Simulation summary

## Ga4BAs5 (#119), -1% [100] uniaxial strain
PBEsol results
remark: without LO-TO splitting
ω_max(Γ): 569 cm⁻¹

## Ruddlesden-Popper SnBa2O4, shear strain of +3% between the [001] and [100] directions
PBEsol0 results
remark: without LO-TO splitting
ω_max(Γ): 639 cm⁻¹